First-principles data

HISS predicts that W in an interstitial position in 4H-carborundum (net spin 0 μB at charge +4 and 1 μB at charge +3) (remark: an unsure charge correction; such values missed their lab check) has a Franck–Condon energy E_FC in final charge state +4, from the ground-state geometry of initial charge state +3 of 0.57 eV, a Huang–Rhys factor for lattice relaxation after the charge-state change +3 → +4, evaluated in charge state +4 of 19, an effective phonon frequency ħΩ for charge state +4 in the +4/+3 configuration coordinate diagram of 27 meV, a Franck–Condon energy E_FC in final charge state +3, from the ground-state geometry of initial charge state +4 of 0.66 eV, a Huang–Rhys factor for lattice relaxation after the charge-state change +4 → +3, evaluated in charge state +3 of 22 and an effective phonon frequency ħΩ for charge state +3 in the +4/+3 configuration coordinate diagram of 27 meV.
DFT-HSE06 predicts that self-trapped holes (a peroxide at charge +2) in amorphous Ga2O3 (on atoms within a few Å of an O site at the top of the valence band, originally bonded to Ga at 1.76 Å, Ga at 1.83 Å) (remark: a learned potential made the glass; not checked against measurements, and a related check on crystals missed; a single hole may be bound too weakly; one site in one model) has a (2+/+) thermodynamic transition level below the conduction band edge of 1.75 eV, a donor ionization energy (+/0) of 2.68 eV, a (2+/+) thermodynamic transition level above the valence band edge of 1.68 eV and a (+/0) thermodynamic transition level above the valence band edge of 0.76 eV.
ωB97X-D3(BJ) gives the gas-phase ligand exchange TaCl5 + BH3 → TaHCl4 + BH2Cl an entropy of reaction at 298 K and 1 bar of 28.8 J/(mol K) and a zero-point energy correction to the reaction enthalpy of 3.5 kJ mol⁻¹.
r2SCAN + T-matrix predicts that V on Si's site in β-Si3N4 (P63/m) (charge -1, 2 unpaired electrons) (remark: not checked against measurements; the defect's scattering is probably a little low; a weak resonance can come from the cell's size; leaves out scattering by the defect's spin or reorientation; this method makes the pure crystal's conductivity far too high) has a phonon frequency at the scattering resonance of 4.8 THz.
HSE06 on r2SCAN+rVV10 geometries gives 1L-WS₂ on polar 1L-Ga₂S₃ (α-In₂Se₃ type) (2×2 on √3×√3 cells, rotated by 30°, the polar layer strained to fit, the polar layer's dipole towards WS2, which lies on its fourfold side) (remark: not checked against measurements) a valence band maximum relative to the vacuum above (at 0.50 of the way from Γ to K in the supercell's folded zone) of -6.052 eV, a layer-projected weight of the valence band maximum (VBM) on layer 1 from the bottom of 100 %, a layer-projected weight of the valence band maximum (VBM) on layer 2 from the bottom of 0.00 %, a conduction band minimum relative to the vacuum above (at K in the supercell's folded zone) of -3.797 eV, a contribution of layer 1 from the bottom to the conduction band minimum of 0.00 % and a contribution of layer 2 from the bottom to the conduction band minimum of 100 %.
HSE06 on r2SCAN+rVV10 geometries predicts that a free-standing (110) film of 6 cation layers cut from tetragonal (P42/nmc) HfO2 (indexed on a 3.6 × 3.6 × 5.2 Å cell, with 1 × (3 O replaced by 2 N) on each face per 26 Å² cell) (remark: not checked against measurements; it may have no barrier to the lower form; only metastable; the k-mesh can miss a band edge) has a mean electron affinity χ of the two faces, referenced to the bulk conduction band minimum of 3.00 eV.
r2SCAN+rVV10 gives wurtzite-structure AlN containing 4.17 at.% magnesium and 2.08 at.% tantalum relative to total cations (stress-free, one quasi-random Al45Mg2TaN48 cell) a density of 3.478 g cm⁻³, an effective polar phonon frequency perpendicular to c of 666 cm-1 and an effective polar-mode frequency along the c-axis of 603 cm-1.
ωB97M-V//ωB97X-D3(BJ) predicts that the gas-phase dissociation RhMeCl⁺ → RhMe⁺ + Cl (remark: not checked against measurements) has a dissociation energy (T = 0 K) of 2.24 eV.